| formula | space group | case | theory | result |
|---|---|---|---|---|
| Ti3VAl2C2 | P-3m1 | - | PET-MAD-S 1.6 (machine-learned potential) | bulk modulus B 137 GPa |
| BaSrRhGe | R3m | - | PET-MAD-S 1.6 (machine-learned potential) | softest optical mode frequency at q = 0 (negative if unstable) 62.35 1/cm |
| Cd1 Ge1 Li2 | Fm-3m | - | r²SCAN | a 6.379 Å; crystallographic density D_x 5.091 g/cm^3; mean nearest-neighbour distance 2.762 Å; closest atom–atom distance 2.762 Å |
| Mg1 Ni2 Zr1 | Amm2 | (010) facet, slab thickness = 6.7 Å | HSE | workfunction 3.56 eV |